Computed values

| crystal | case | method | remark | result |
|---|---|---|---|---|
| vacancy-compensated Ca-doped Pca2₁ Hf0.5Zr0.5O2, Ca on 3.12% of cation sites and vacancies on 1.56% of O sites | biaxially strained (-3%) (111) film, single Zr16Hf15CaO63 SQS, coherent polarization reversal by exchange of the polar and nonpolar spacer layers | HSE06 on r2SCAN+rVV10 geometries | - | computed electronic band gap (at the transition state) 5.23 eV |
| perovskite CaTiO3 with 5 Sn for Ti in 8 formula units | one quasi-random cell, stress-free, space group P1 | DD-PBE0 on r2SCAN+rVV10 geometries | not checked against measurements | computed electronic band gap 5.14 eV |
| lanthanum-doped AlN, hexagonal BN-like polymorph with planarity enforced, 8.33% cation-site doping | relaxed lattice parameters and positions (zero stress), one Al44La4N48 SQS, no configurational averaging | r2SCAN | the same calculation in HSE06 missed its lab check | computed electronic band gap (counting any defect levels) 2.91 eV |
| Zr:HfO2 in the monoclinic P21/c structure at 75% cation substitution, the dopants filling consecutive adjacent cation planes normal to the polar phase's c axis | Zr24Hf8O64 periodic cell, no epitaxial constraint, relaxed lattice | HSE06 on r2SCAN+rVV10 geometries | - | computed electronic band gap (counting any defect levels) 5.30 eV |